Computed values

We ran DFT (LDA) on Cd$_{2}$PbGeP$_{4}$ (I-4) and found that its K$_{0}$ is 71 GPa.
When Ag$_{2}$GeSTe$_{2}$ (Cmc2$_{1}$) is calculated with PET-OMAD-S (machine-learned potential), the K$_{0}$ is 46 GPa.
When NaGe$_{6}$ (Cmcm) is calculated with MACE-MPA-0 (machine-learned potential), the K$_{0}$ is 52 GPa.
We ran SevenNet-l3i5 (machine-learned potential) on Zr$_{2}$GaN (R3m) and found that its K$_{0}$ is 157 GPa.
When YGaCu$_{2}$O$_{4}$ (Imm2) is calculated with SevenNet-l3i5 (machine-learned potential), the K$_{0}$ is 127 GPa.
When Y$_{3}$ScAl$_{4}$O$_{12}$ (Pm) is calculated with DFT (PBEsol), the K$_{0}$ is 207 GPa.
When AlGaPbBr$_{6}$ (R3) is calculated with r²SCAN+D3(BJ), the K$_{0}$ is 9 GPa.
We ran MACE-MPA-0 (machine-learned potential) on Y$_{5}$AuCu$_{4}$ (P4/mmm) and found that its K$_{0}$ is 72 GPa.